c-In2O3, indium vacancy complexed with a substitutional fluorine impurity at the oxygen site (V(In)–F(O)), charge -1, spin 1/2, on the In site with 6 O at a mean 2.19 Å, about C1 symmetry, nucleus: In with 6 O at 2.13 to 2.26 Å, 4.76 Å from the atom with the most spin by PBEsol on HSE06 geometries (remark: this charge is never the stable one; the isotropic part lacks core polarization) -> ¹¹⁵In isotropic hyperfine constant -46.2 MHz, b(¹¹⁵In) (A∥ = a + 2b) 2.68 MHz
wurtzite Al0.75Sc0.25N with Be on 2.08% of the cation sites and O on 2.08% of the anion sites, stress-free, Al35Sc12BeN47O SQS supercell, one configuration by HSE06 hybrid DFT (remark: not checked against measurements) -> lattice constant a 3.222 Å, c-axis lattice parameter 4.981 Å
Si, interstitial hydrogen atom complexed with substitutional gold (H(i)–Au(Si)), charge -1, spin 1/2, about C1 symmetry, nucleus: Si with 3 Si at 2.32 to 2.34 Å, 1 H at 2.40 Å and 1 Au at 2.41 Å, 4.08 Å from the atom with the most spin by PBEsol on HSE06 geometries -> atomic spin population (Voronoi partitioning) 0.011 electrons
TiN(100) (clean surface), reaction [C2H5O]* + Ru(tmm)(CO)3 → [C2H5O]Ru(tmm)(CO)2* + CO (Ru(tmm)(CO)3 = tricarbonyl(trimethylenemethane)ruthenium) at a full inhibitor layer of ethanol (bound by EtOH → C2H5O* + ½ H2; 6.7 per nm²), less one molecule per cell,, surface cell area 1.78 nm², p = 10 Pa by transition-state theory on optB88-vdW//r²SCAN+rVV10 (remark: not checked against measurements; from a constrained structure, not a true saddle; the final products' energy is unknown; with estimated vibrations) -> log10(net TOF / s⁻¹) at 150 °C, without competing reactions -39.9, log10(net TOF / s⁻¹) at 250 °C, without competing reactions -32.7, log10(net TOF / s⁻¹) at 350 °C, without competing reactions -27.8